HSE06 predicts that interstitial O in amorphous In-Ga-Zn oxide (In:Ga:Zn = 1:4:1) (at a site where it rests at charge 0 as a peroxide ion, with O bonded to In at 2.17 Å, In at 2.23 Å, and O bonded to Ga at 1.93 Å, Ga at 2.02 Å, Fermi level at the conduction band minimum, against ½O2) (remark: a learned potential made the glass; not checked against measurements, and a related check on crystals missed; one site in one model) has a formation energy (charge 0) of 0.97 eV and a formation energy (charge -2) of -1.26 eV. r²SCAN+rVV10//rev-vdW-DF2 predicts that Al(CH3CH(CH2)CH3)2* on Al/Ir-terminated IrAl(110) (remark: the same calculation in rev-vdW-DF2 missed its lab check) has a formation energy (against Al(s), CH4(g) and H2(g)) of 3.25 eV.